Calculated properties

## TiVP2 in P-3m1
DFT-r2SCAN results
reflectance (450 nm): 43 %
reflectance (550 nm): 47 %
reflectance (633 nm): 48 %
reflectance (650 nm): 48 %

## CaRh4Ge2 in No. 136
DFT-r2SCAN results
reflectance (450 nm): 61 %
reflectance (550 nm): 61 %
reflectance (633 nm): 58 %
reflectance (650 nm): 58 %

## Mg8PdZn2 in No. 12
DFT-r2SCAN results
reflectance (450 nm): 81 %
reflectance (550 nm): 80 %
reflectance (633 nm): 80 %
reflectance (650 nm): 80 %

## HfZrRhIr in No. 216
DFT-r2SCAN results
reflectance (450 nm): 33 %
reflectance (550 nm): 31 %
reflectance (633 nm): 52 %
reflectance (650 nm): 57 %

## In5Sn in No. 155
DFT-r2SCAN results
reflectance (450 nm): 91 %
reflectance (550 nm): 91 %
reflectance (633 nm): 91 %
reflectance (650 nm): 91 %

## BaIn2Al2 in I4/mmm
DFT-r2SCAN results
reflectance (450 nm): 66 %
reflectance (550 nm): 61 %
reflectance (633 nm): 59 %
reflectance (650 nm): 59 %

## BaGa in R-3m
r2SCAN+rVV10 results
reflectance (450 nm): 44 %
reflectance (550 nm): 44 %
reflectance (633 nm): 49 %
reflectance (650 nm): 49 %

## La2Ag3Sn2 in No. 12
DFT-r2SCAN results
reflectance (450 nm): 48 %
reflectance (550 nm): 51 %
reflectance (633 nm): 49 %
reflectance (650 nm): 48 %

## La2Cu4AgAl3 in No. 115
DFT-r2SCAN results
reflectance (450 nm): 52 %
reflectance (550 nm): 55 %
reflectance (633 nm): 61 %
reflectance (650 nm): 62 %

## Cu3Al in No. 62
DFT-r2SCAN results
reflectance (450 nm): 41 %
reflectance (550 nm): 73 %
reflectance (633 nm): 82 %
reflectance (650 nm): 82 %

## Sr3CaMg3 in Cmmm
DFT-r2SCAN results
reflectance (450 nm): 52 %
reflectance (550 nm): 55 %
reflectance (633 nm): 64 %
reflectance (650 nm): 65 %

## YNiAl2 in No. 65
DFT-r2SCAN results
reflectance (450 nm): 38 %
reflectance (550 nm): 47 %
reflectance (633 nm): 53 %
reflectance (650 nm): 55 %